DFT results

Compound  System  Theory  Remark  Energy relative to the main interface site (as an interstitial, in the interior of Si) [eV]  Energy relative to the main interface site (as an interstitial, in the interface) [eV]  Energy relative to the main interface site (as an interstitial, in the interior of NiSi) [eV]
O_i at the NiSi(001)/Si(001) interface  areal density 1.12 × 10¹⁴ cm⁻²  HSE06  another sort of site lies lower; the contact is strongly strained; an idealized interface; the same calculation in r2SCAN failed its lab check  0.92  0.00  3.09